Calculated properties

With HSE06, we obtain for a vacancy of W in free-standing monolayer WSe2 (2H) under 2% biaxial compression (remark: a charge is only barely stable; such values missed their lab check) a transition level above valence band (-1/-2) of 2.13 eV, a transition level below conduction band (-1/-2) of 0.02 eV and a transition level relative to the vacuum level (-1/-2) of -3.27 eV.
Calculations on atomic gold adsorbed on a freestanding monolayer of gray arsenic with HSE06 (remark: such values missed their lab check) yield a transition level above valence band (+1/0) of 0.74 eV, a transition level below conduction band (+1/0) of 1.53 eV, a transition level relative to the vacuum level (+1/0) of -5.12 eV, a transition level above valence band (0/-1) of 1.78 eV, a transition level below conduction band (0/-1) of 0.49 eV and a transition level relative to the vacuum level (0/-1) of -4.08 eV.
Calculations on the point defect Re<sub>Al</sub> in α-aluminum oxide (R-3c) with HSE06 (remark: spin-orbit coupling matters here, and is left out; less sure for a partly filled d or f shell; the carriers may be the host's own; a charge may not be stable; the host's gap may be too narrow) yield a transition level above valence band (+4/+3) of 0.52 eV and a transition level below conduction band (+4/+3) of 7.59 eV.
With r2SCAN, we obtain for O_i in a-InGaZnO<sub>4</sub> (site hosting a peroxide anion at net defect charge 0, cation–O distances 1.95 and 2.06 Å (both Zn) for one atom, 1.90 Å (Ga) and 2.32 Å (In) for the other) (remark: a learned potential made the glass; not checked against measurements, and a related check on crystals missed; one site in one model) a transition level above valence band (0/-2) of 0.74 eV.
Calculations on the point defect Co<sub>i</sub> in zinc-blende Si<sub>0.5</sub>Ge<sub>0.5</sub> (atomically ordered alloy, global-minimum geometry for each charge state q) with r2SCAN (remark: the spin is unsure; not checked against measurements) yield a transition level above valence band (+1/0) of 0.70 eV, a pressure coefficient of the transition level's height above the valence band (+1/0) of -2 meV/GPa and a pressure coefficient of the transition level's depth below the conduction band (+1/0) of -15 meV/GPa.
Calculations on the C<sub>O</sub>-H<sub>i</sub> associate in β-gallium(III) oxide (C2/m) (charge-state-specific ground-state geometry) with DD-r2SCAN (remark: its two charges lie on unlike sites or axes; not checked against measurements) yield a transition level above valence band (+1/-1) of 3.25 eV, a pressure coefficient of the transition level's height above the valence band (+1/-1) of 0 meV/GPa and a pressure coefficient of the transition level's depth below the conduction band (+1/-1) of 45 meV/GPa.
Calculations on substrate-free 1L h-BN with one adsorbed In atom with dielectric-dependent range-separated hybrid r2SCAN (remark: the electrons may not be bound; such values missed their lab check) yield a transition level above valence band (0/-1) of 6.80 eV and a transition level relative to the vacuum level (0/-1) of -1.04 eV.
Calculations on the point defect Re<sub>Zr</sub> in monoclinic zirconium dioxide (P2<sub>1</sub>/c) with HSE06 (remark: spin-orbit coupling matters here, and is left out; less sure for a partly filled d or f shell; the host's gap may be too narrow) yield a transition level above valence band (+3/+2) of 1.48 eV, a transition level below conduction band (+3/+2) of 3.79 eV, a transition level above valence band (+2/+1) of 2.01 eV, a transition level below conduction band (+2/+1) of 3.25 eV, a transition level above valence band (+1/0) of 2.98 eV and a transition level below conduction band (+1/0) of 2.29 eV.